DFT results

Formula	Space group	Theory	Remark	Formation energy [eV per atom]
Li2TaO3	C2/c	SCAN+rVV10	doubtful: it includes the strain energy of another functional's geometry	-2.61
CaCuAuSn2	P2/c	DFT-r2SCAN	-	-0.42
Hf₄C₃O	Cmmm	DFT-r2SCAN	-	-1.64
AuTlThSe₃	Cmcm	BEEF-vdW	doubtful: it includes the strain energy of another functional's geometry	-1.04
Rb₂CsPO₄	I-42m	DFT-PBEsol	-	-2.17
Cu₂ScYO₄	P-3m1	DFT-PBEsol	-	-2.41
ZnSnSe₂	I-42d	DFT-r2SCAN	doubtful: it relaxed to a cell whose proportions differ from the given one's by over 8%	-0.44
Hg₆S₅Te	R3	MS2	doubtful: it includes the strain energy of another functional's geometry	-0.16
MoCo₆Nb	P4/mmm	SevenNet-l3i5 (machine-learned potential)	-	-0.09
Sn₄Ag₂In	C2/m	DFT-HSE06	-	0.11
AuBiO2	P21/m	rev-vdW-DF2	-	-0.88
GeSi₇C₂	Cm	DFT-HSE06	doubtful: it includes the strain energy of another functional's geometry	0.25